DFT results

tetragonal MgZr2Ag (P4mm) by the RPA on a reaction (on r2SCAN's orbitals, with some energies from r2SCAN) (remark: with the correction of another form of a product) -> exothermicity of H2 uptake (RPA) 1.75 eV per molecule
omega-Zr (P6/mmm) by the RPA on a reaction (on r2SCAN's orbitals) -> exothermicity of H2 uptake (RPA) 1.74 eV per molecule
tetragonal Ti3MoRh (I4mm), reaction: uptake_H2 by the RPA on a reaction (on r2SCAN's orbitals) -> exothermicity of H2 uptake (RPA) 1.87 eV per molecule